HSE06//r2SCAN+rVV10 predicts that (10-10)-oriented wurtzite ZnO with H adsorbed on its bare surface to an areal density of 4.5 nm⁻² (1.34 nm² cell) has a ΔV_vac relative to the unmodified surface, referenced to the bulk-like potential in the slab interior of 0.41 eV.